DFT results

crystal & symmetry & case & method & remark & net reaction energy per atom removed [eV] \\
\hline
chlorinated monoclinic HfO2(-111), with 9.2 Cl per nm² & - & reaction Hf* + 4 Cl* + H2(g) → Hf vacancy + HfHCl3(g) + HCl(g) at a top Hf atom (originally bonded to 4 O and 3 Cl), 1.31 nm² cell & rev-vdW-DF2//r²SCAN+rVV10 & r2SCAN+rVV10 missed its lab check on which materials etch; includes the strain of a crowded layer; may include a rearrangement of the surface & 2.75 \\
α-AlF$_3$(01$\bar{1}$2) + 1 AlF$_3$ & - & reaction Al* + 3 F* + 2 CH3SH(g) → AlF(SCH3)2(g) + 2 HF(g) at the added Al atom (originally bonded to 5 F), 1.92 nm² slab cell & rev-vdW-DF2//r²SCAN+rVV10 & r2SCAN+rVV10 missed its lab check on which materials etch & 4.31 \\
bulk YF3 & Pnma & etch reaction YF3(s) + 3 Hacac(g) → Y(acac)3(g) + 3 HF(g) & rev-vdW-DF2//r²SCAN+rVV10 & only r2SCAN+rVV10 has a lab check's verdict & 3.00 \\
bulk solid ZnF$_2$ & P42/mnm & etch reaction ZnF2(s) + H(Me2amd)(g) → ZnF(Me2amd)(g) + HF(g) (Me2amd = N,N'-dimethylacetamidinate) & rev-vdW-DF2//r²SCAN+rVV10 & only r2SCAN+rVV10 has a lab check's verdict & 2.09 \\